Simulation summary

1. cubic C (Fd-3m), Ge–S defect pair (GeC–SC), charge -1, spin 1/2, about Cs symmetry, nucleus: C with 4 C at 1.51 to 1.59 Å, 4.17 Å from the atom with the most spin, mean of 2 alike: PBEsol on HSE06 geometries isotropic ¹³C hyperfine coupling constant 23.3 MHz, axial component b of the carbon-13 hyperfine tensor (A∥ = a + 2b) -0.30 MHz, Voronoi atomic spin population ρ 0.014 electrons
2. 4H-SiC, Sc–Sc defect pair (ScSi–ScSi), 4H polytype, charge -1, spin 1/2, on the quasi-cubic site of Si and the quasi-cubic site of Si, about C1 symmetry, nucleus: C with 4 Si at 1.89 to 1.92 Å, 3.04 Å from the atom with the most spin: HSE06 isotropic ¹³C hyperfine coupling constant 6.53 MHz, axial component b of the carbon-13 hyperfine tensor (A∥ = a + 2b) 4.28 MHz, Voronoi atomic spin population ρ 0.037 electrons, s-projected spin magnetization within the atom's PAW sphere 0.002 electrons, p-orbital spin population in the atom's PAW sphere 0.022 electrons